DFT results

1. missing Ni atom in amorphous Ni₅₀Ta₅₀, averaged over the different sites: r2SCAN (remark: not checked against measurements; a learned potential made the glass; only 2 sites gave a value; sites were chosen for an easy hop of the host's atom) energy barrier for a neighboring Ni atom to hop into the vacancy 1.52 eV